Calculated properties

compound, space group, system, method, remark, result
TiVO3, R-3, ε_biax = +1% in the (0001) plane, DFT (PBE), not the ground state; doubtful: the cell may not be fully relaxed, mean distance to the nearest neighbour 1.990 Å; shortest distance from Ti to its first shell of neighbours 1.978 Å; longest distance from Ti to its first shell of neighbours 2.098 Å
ordered Ge0.5Si2.5N4, I-4, "under biaxial strain of +3% in the (001) plane, other dimensions fixed", DFT (PBE), -, mean distance to the nearest neighbour 1.792 Å; shortest distance from N to its first shell of neighbours 1.774 Å; longest distance from N to its first shell of neighbours 1.883 Å
WSeTe, -, "sheet, -2.4% biaxial strain in its plane", DFT (PBEsol), -, mean distance to the nearest neighbour 2.577 Å; height between the outermost atoms 3.771 Å; shortest distance from Se to its first shell of neighbours 2.512 Å; longest distance from Se to its first shell of neighbours 2.525 Å
CuZn2GaS4, I-42m, "uniaxial [001] strain of +2%, laterally clamped", DFT (PBEsol), -, mean distance to the nearest neighbour 2.302 Å; shortest distance from Ga to its first shell of neighbours 2.305 Å; longest distance from Ga to its first shell of neighbours 2.305 Å
Hf2ZrTiN4Br4, -, "2D form, in-plane strain: +1.5%, biaxial", DFT (r2SCAN), -, mean distance to the nearest neighbour 2.289 Å; height between the outermost atoms 5.736 Å; shortest distance from N to its first shell of neighbours 2.010 Å; longest distance from N to its first shell of neighbours 2.196 Å
GaAl3PSbAs2, Amm2, "under biaxial strain of +3.6% in the (001) plane, other dimensions fixed", DFT (PBE), -, mean distance to the nearest neighbour 2.520 Å; shortest distance from Al to its first shell of neighbours 2.473 Å; longest distance from Al to its first shell of neighbours 2.687 Å
MnFePt6, Fm-3m, using the MnFeNi6 cell parameters, DFT (PBE), -, mean distance to the nearest neighbour 2.515 Å; mean distance from the Pt site to its 12 nearest neighbours 2.515 Å
PbZnO2, P4mm, on the lattice of SnZnO2, rev-vdW-DF2, -, mean distance to the nearest neighbour 2.078 Å; mean distance from the Pb site to its 4 nearest neighbours 2.326 Å